Simulation summary

* CuMgMn$_{4}$O$_{8}$ (space group P1): r2SCAN+U elastic stiffness C24 1.7 GPa, elastic stiffness C25 -4.6 GPa, elastic stiffness C26 -2.0 GPa, elastic stiffness C34 5.5 GPa, elastic stiffness C35 5.2 GPa, elastic stiffness C36 -1.3 GPa
* AuScTe2 (space group Amm2): r2SCAN+rVV10 elastic stiffness C44 20.6 GPa, elastic stiffness C55 23.8 GPa, elastic stiffness C66 61.5 GPa
* Nb2PtGa3 (space group P63/mmc): r²SCAN elastic stiffness C11 293 GPa, elastic stiffness C12 115 GPa, elastic stiffness C13 129 GPa, elastic stiffness C33 340 GPa, elastic stiffness C44 88.3 GPa
* LaY$_{4}$Sc (space group C2/m): r²SCAN elastic stiffness C46 -1.8 GPa